DFT results

HSE06 run on monoclinic BaCs2I4 [C2] finished: calculated band gap = 4.6 eV